Formula; Symmetry; Method; Result
cubic Fe3Ge; Pm-3m; r²SCAN; "density 8.11 g/cm³; signed distance to the hull of all other phases (positive above) -17 meV atom⁻¹; cohesion energy 4.54 eV/atom; density of states at the Fermi energy 0.35 per eV per atom"
cubic ordered Mg0.75Zn0.25S; P-43m; r²SCAN; "density 2.54 g/cm³; signed distance to the hull of all other phases (positive above) 32 meV atom⁻¹; cohesion energy 3.76 eV/atom"